DFT results

1. gas-phase dissociation TMCTS → C4H15O4Si4 (SMILES C[Si]1O[SiH](C)O[SiH](C)O[SiH](C)O1) + H, parent molecule: 2,4,6,8-tetramethylcyclotetrasiloxane: PBE0-D3(BJ)//ωB97X-D3(BJ) (remark: not checked against measurements) ΔE_diss(0 K) 3.84 eV
2. reaction Cr(CO)₆(g) → Cr(CO)₅(g) + CO(g): r2SCAN-D4//ωB97X-D3(BJ) (remark: not checked against measurements) ΔE_diss(0 K) 1.93 eV
3. TiI + I channel of gas-phase TiI₂ dissociation: r2SCAN-D4//ωB97X-D3(BJ) (remark: not checked against measurements) ΔE_diss(0 K) 3.57 eV
4. the gas-phase dissociation SiMe2F(NHSiMe3) → SiMe2(NHSiMe3) + F: PBE0-D3(BJ)//ωB97X-D3(BJ) (remark: not checked against measurements) ΔE_diss(0 K) 6.68 eV
5. gas-phase dissociation AlMe2(acac) → AlMe(acac) + CH3, acac: acetylacetonato: r2SCAN-D4//ωB97X-D3(BJ) (remark: not checked against measurements) ΔE_diss(0 K) 3.48 eV
6. CrH + H channel of gas-phase CrH₂ dissociation: ωB97M-V//ωB97X-D3(BJ) (remark: not checked against measurements) ΔE_diss(0 K) 2.14 eV
7. the gas-phase dissociation SiMeI3 → SiI3 + CH3: PBE0-D3(BJ)//ωB97X-D3(BJ) (remark: not checked against measurements) ΔE_diss(0 K) 3.48 eV
8. gas-phase dissociation Ga(CH2tBu)Cl2 → GaCl2 + CH2tBu: B2GP-PLYP-D3(BJ)//ωB97X-D3(BJ) (remark: not checked against measurements) ΔE_diss(0 K) 3.16 eV
9. the gas-phase dissociation MoF(OH) → Mo(OH) + F: ωB97M-V//ωB97X-D3(BJ) (remark: not checked against measurements) ΔE_diss(0 K) 5.41 eV
10. SeOBr₂ + O channel of gas-phase SeO₂Br₂ dissociation: ωB97M-V//ωB97X-D3(BJ) (remark: not checked against measurements) ΔE_diss(0 K) 2.19 eV
11. gas-phase dissociation NEtMe2 → (CH3)2NCHCH3 + H, parent molecule: ethyldimethylamine: B2GP-PLYP-D3(BJ)//ωB97X-D3(BJ) (remark: not checked against measurements) ΔE_diss(0 K) 3.78 eV
12. CoCl(OH) + Cl channel of gas-phase CoCl₂(OH) dissociation: CCSD(T)//ωB97X-D3(BJ) (remark: not checked against measurements) ΔE_diss(0 K) 2.05 eV